crystal	space group	system	functional	remark	calculated band gap [eV]	experimental value
ZrNbSi2Bi2	P4mm	+1.2% uniaxial deformation along [001]	DFT (r2SCAN)	-	0.00	-
Rb2CdPbTe4	I-42m	lattice fixed to that of Rb2CdGeTe4	hybrid DFT (HSE06)	-	0.79	-
Be2ZnHg5S8	C2	-	DD-r2SCANH	-	1.71	-
KNaTl2Cl8	I-4	-3% uniaxial strain along [100]	GLLB-SC	-	4.06	-
In4C3	R-3m	+4.5% uniaxial deformation along [11-20]	DFT-PBEsol	-	0.00	-
Sr2Zn3Al	P-6m2	+2% biaxial strain in the (11-20) plane, other dimensions held	DFT-PBEsol	-	0.00	-
La2Ti2O5Se2	I4/mmm	lattice fixed to that of La2Hf2O5Se2	B3PW91	-	1.73	-
carbon diselenide (CSe2)	Pbcn	-	rVV10	-	1.68	-
Ba2SrPbS4	P2/m	-	DFT (r2SCAN)	-	2.56	-
Mo3Sb7	Im-3m	-	DFT (LDA)	-	0.00	-
LuF3	Pm-3m	-	PBE0	-	9.71	-
C10H8Cl2CuI2N2	P-1	-	r2SCAN+D3(BJ)	-	1.21	-
Cs2TeO2F4	I4/mmm	under an applied pressure of 3 GPa	hybrid DFT (HSE06)	-	5.34	-
CuCd2AlTe4	I-42m	-	hybrid DFT (HSE06)	-	1.79	-
In2Pb3S3Te3	R3m	-	DFT (LDA)	-	0.00	-
Ta2Ag9Ni	P4/mmm	lattice fixed to that of Ta2Pt9Ni	DFT-PBEsol	-	0.00	-
SnGe4S3Te2	R3m	biaxial ε∥ = +1.6%, (0001) plane	hybrid DFT (HSE06)	-	0.82	-
C6H8N10O10	P-1	at 1.5 GPa	HSE06+D3	-	3.44	-
V4CdO10	Amm2	-	hybrid DFT (HSE06)	doubtful	1.64	-
In2CoNiBi2	R3m	lattice fixed to that of In2CoNiSb2	DFT-PBEsol	-	0.00	-
MnRh2Se4	C2/m	-	DFT (r2SCAN)	doubtful: the gap is so narrow that the bands may be crossed or inverted	0.08	-
Ni2Pd4Cu3Al3	P3m1	-	DFT (LDA)	-	0.00	-
In2Au2Sn	P3m1	-	hybrid DFT (HSE06)	-	0.00	-
lead zirconate (PbZrO3)	Amm2	strained +3% in shear between [100] and [010]	DFT-PBEsol	-	2.56	-
NaLi5S6	R32	-	hybrid DFT (HSE06)	-	1.31	-
ReVS4	R3m	-	rev-vdW-DF2	-	0.00	-
8H-silicon carbide	-	strained +1.8% in shear between [11-20] and [1-100]	GW (G0W0@HSE06)	-	2.64	unstrained SiC (8H, P63mc): band gap = 2.86 eV (indirect, exciton gap)
xenon (Xe)	Im-3m	under an applied pressure of 1.5 GPa	DFT (LDA)	-	5.98	Xe (solid, Fm-3m) at ambient pressure: band gap = 9.3 eV (55 K)
BaMn2Pb2	I4/mmm	-	PBEsol+SOC	-	0.00	-
MgCdHfO4	Imma	on the lattice of MgZnHfO4	hybrid DFT (HSE06)	-	4.81	-
CuGa2PS2	I-4m2	+4.5% uniaxial strain along [001], other dimensions held	sX-LDA	-	1.45	-
Sc2Cu9Ga	P4/mmm	-	HISS	-	0.00	-